Simulation summary

We ran PET-OMAD-S (machine-learned potential) on PbHg2SeTe2 [Imm2, No. 44] and found that its ΔH_f is -0.2 eV atom⁻¹.
When Ca2Y2CBi2 [P-6m2, No. 187] is calculated with r2SCAN (remark: doubtful: it includes the strain energy of another functional's geometry), the ΔH_f is -0.5 eV atom⁻¹.
We ran PBE on cadmium mercury sulfide (CdHg4S5) [I-4m2, No. 119] and found that its ΔH_f is -0.2 eV atom⁻¹.
We ran r2SCAN on zirconium hafnium oxide (ZrHf3O8) [P2/m, No. 10] (remark: doubtful: it includes the strain energy of another functional's geometry) and found that its ΔH_f is -3.9 eV atom⁻¹.